Calculated properties

amorphous Zn73Sn27 oxide; r2SCAN+rVV10 (remark: a learned potential made the glass); density (d) 5.977 g/cm^3; E-modulus 103 GPa; mean cation coordination number 4.69; mean bond length ⟨d⟩ 2.018 Å; E_form -1.62 eV/atom
amorphous Ga0.37Sn0.33In0.3Ox; r2SCAN+rVV10 (remark: a learned potential made the glass); density (d) 6.295 g/cm^3; E-modulus 120 GPa; mean cation coordination number 5.45; mean bond length ⟨d⟩ 2.041 Å; E_form -1.85 eV/atom